Simulation summary

[DFT (r2SCAN)] Ti2WMoC4 (11-20) in No. 160, t_film = 7.6 Å: mean distance to the nearest neighbour = 2.027 Å, distance between the film's outermost nuclei = 6.386 Å, shortest distance between two atoms = 1.848 Å
[SevenNet-l3i5 (machine-learned potential)] CuInO3 in No. 160, F atom occupying an O lattice site (FO) (site 3 of 3), substituted fraction x = 1/21: substitution energy = -1.68 eV
[hybrid DFT (HSE06)] Ga3AlAsSb3 in No. 25, Mg atom occupying a Ga lattice site (MgGa) (next to 4 Sb), substituted fraction x = 1/12 (remark: doubtful: it includes the strain energy of another functional's geometry): substitution energy = 0.72 eV
[DFT (r2SCAN)] spinel Mg2VO4: formation energy = -2.81 eV per atom
[r²SCAN+D3(BJ)] MgSn7O8 in No. 38: volume = 17.0 Å³ per atom
[DFT-LDA] Mg3PtAu2 (101) in No. 123, t_film = 12.1 Å: calculated band gap = 0.00 eV
[rVV10] HfZrTa2Te8 in P-3m1, S substituting for Te (site 1 of 4), 1 in 24: substitution energy = -1.09 eV
[WC] RbLaSe2 in R-3m, (11-20) surface, 17.6 Å film: electron affinity = 2.33 eV
[hybrid DFT (HSE06)] RaPdO3 in No. 186, neutral O-site vacancy (VO), 30-atom simulation cell: calculated widest gap near the Fermi level = 1.573 eV, calculated gap between filled and empty levels = 1.573 eV
[HISS] MnCo4Al5 (110) in No. 123, t_film = 8.0 Å (remark: doubtful: it includes the strain energy of another functional's geometry): surface energy = 1.66 J/m²
[PET-OMAD-S (machine-learned potential)] Y6Co2Zn in No. 71, Ta atom occupying an Y lattice site (TaY) (13-fold site), substituted fraction x = 1/24: substitution energy = 1.10 eV
[MACE-MPA-0 (machine-learned potential)] Mo2IrPt5 in No. 38: transverse speed of sound in a polycrystal = 2.514 km/s, elastic Debye temperature = 339.1 K
[MS0] LaAuOS in No. 67, neutral La-site vacancy (VLa), 32-atom cell, chemical potentials of the pure elements (remark: doubtful: it includes the strain energy of another functional's geometry): formation energy = 9.76 eV
[TM] Zr3CoRuSn3 in P-62c: density of states within about 0.4 eV of the Fermi level = 0.583 states/eV per atom
[N12] TlGeSbBr6 (11-20) in No. 149, t_film = 7.1 Å (remark: doubtful: it includes the strain energy of another functional's geometry): surface energy = 0.02 J/m²
[DFT (PBEsol)] GdPd2Si in No. 62: bulk modulus = 137 GPa
[EV93] Ga3Al2P5 (100) in No. 44, t_film = 7.7 Å: electron affinity = 3.67 eV
[SCAN] Nb2MoSiGe in No. 26 (remark: doubtful: it includes the strain energy of another functional's geometry): energy of mixing from Nb2MoSi2 and Nb2MoGe2 in the P4/mbm structure = 2.730 meV/atom
[BEEF-vdW] ScSbTe3 in No. 62: calculated smallest direct gap = 0.746 eV
[MACE-MPA-0+D3(BJ) (machine-learned potential)] Ga4TeSeS2, neutral Ga-site vacancy (VGa) (next to 1 Ga, 2 S and 1 Se) in a sheet, 32-atom cell, chemical potentials of the pure elements: formation energy = 2.13 eV
[hybrid DFT (HSE06)] Y2Ir4Ge3Si in No. 115, neutral Ir-site vacancy (VIr) (site 1 of 3), 30-atom simulation cell: density of states within about 0.4 eV of the Fermi level = 0.400 states/eV per atom
[DFT (r2SCAN)] ZrTiSiGe in No. 6, neutral Ti-site vacancy (VTi) (7-fold site), 32-atom simulation cell: mean outward shift of the defect site's first shell of neighbours = -0.060 Å, largest shift of a host atom = 0.111 Å
[DFT (PBEsol)] TiZrTaSe6, Cd atom occupying a Ti lattice site (CdTi) in a sheet, substituted fraction x = 1/4: work function = 5.11 eV
[HSE06+D3(BJ)] TaSn2S4Se2 in C2/m: calculated band gap = 0.00 eV